{"compound": "Hf3TiC2S2", "space_group": "P-3m1", "system": "+2.4% biaxial strain in the (0001) plane, other dimensions held", "method": "DFT-PBEsol", "remark": "doubtful: the average over energy may be far from the value at the Fermi level itself, and can even change the other way", "density of states within about 0.4 eV of the Fermi level [states/eV per atom]": 0.237}
{"compound": "trigonal VSi2C3", "space_group": "P3m1", "system": "pressure: 6 GPa", "method": "DFT-PBEsol", "density of states within about 0.4 eV of the Fermi level [states/eV per atom]": 0.244}
{"compound": "monoclinic In5Te6", "space_group": "C2/m", "system": "biaxially strained by -3% in the (010) plane", "method": "DFT-PBEsol", "density of states within about 0.4 eV of the Fermi level [states/eV per atom]": 0.287, "energy relative to the unstrained cell [meV/atom]": 12.02, "mean in-plane stress, positive in tension [GPa]": -2.306}
{"compound": "rhombohedral Sn7Ge2Si5", "space_group": "R3m", "method": "BEEF-vdW", "density of states within about 0.4 eV of the Fermi level [states/eV per atom]": 0.099}
{"compound": "orthorhombic KLa2MnO5", "space_group": "Immm", "system": "↑↑↓", "method": "DFT-r2SCAN", "density of states within about 0.4 eV of the Fermi level [states/eV per atom]": 0.182, "spin polarisation near the Fermi level [%]": 39.90, "largest spin moment on one atom [μB]": 3.377, "energy relative to the parallel start [meV per Mn atom]": 74.24}
{"compound": "Nb15Cr", "space_group": "Cmmm", "method": "DFT-PBEsol", "density of states within about 0.4 eV of the Fermi level [states/eV per atom]": 1.335}
{"compound": "hexagonal MgLu2B6", "space_group": "P6/mmm", "system": "P6/mmm-ordered, unlike-pair fraction 33%", "method": "DFT-PBEsol", "density of states within about 0.4 eV of the Fermi level [states/eV per atom]": 0.219, "energy relative to the P6/mmm order with 67% unlike pairs [meV/atom]": 8.243}
{"compound": "trigonal Zr5Se6Te4", "space_group": "P-3m1", "method": "HSE12s+SOC", "density of states within about 0.4 eV of the Fermi level [states/eV per atom]": 0.191}
{"compound": "orthorhombic HfCuPb", "space_group": "Pnma", "system": "biaxially strained by -1% in the (100) plane", "method": "DFT-PBEsol", "density of states within about 0.4 eV of the Fermi level [states/eV per atom]": 0.536, "energy relative to the unstrained cell [meV/atom]": 1.902, "mean in-plane stress, positive in tension [GPa]": -1.617}
{"compound": "tetragonal CaAg2Se4", "space_group": "I4_1/a", "system": "pressure: 1 GPa", "method": "r2SCAN-L", "density of states within about 0.4 eV of the Fermi level [states/eV per atom]": 0.354}
{"compound": "tetragonal IrMn", "space_group": "P4/mmm", "method": "rVV10", "density of states within about 0.4 eV of the Fermi level [states/eV per atom]": 1.043, "largest spin moment on one atom [μB]": 2.181}
{"compound": "triclinic FePt3Ni2", "space_group": "P-1", "system": "ordered, space group C2/m", "method": "DFT-r2SCAN", "density of states within about 0.4 eV of the Fermi level [states/eV per atom]": 0.823, "spin polarisation near the Fermi level [%]": -57.10, "largest spin moment on one atom [μB]": 3.322}
{"compound": "tetragonal Ni12InSi3", "space_group": "P4/mmm", "method": "DFT-r2SCAN", "density of states within about 0.4 eV of the Fermi level [states/eV per atom]": 0.760}
{"compound": "Ta4ReTe10", "space_group": "Cm", "system": "+2% biaxial strain in the (001) plane", "method": "HISS", "density of states within about 0.4 eV of the Fermi level [states/eV per atom]": 0.319}
{"compound": "trigonal PbSi9C2", "space_group": "P3m1", "method": "DFT-HSE06", "density of states within about 0.4 eV of the Fermi level [states/eV per atom]": 0.088}
{"compound": "trigonal NbW3S3Se5", "space_group": "P3m1", "method": "GFN1-xTB (tight binding)", "density of states within about 0.4 eV of the Fermi level [states/eV per atom]": 0.354}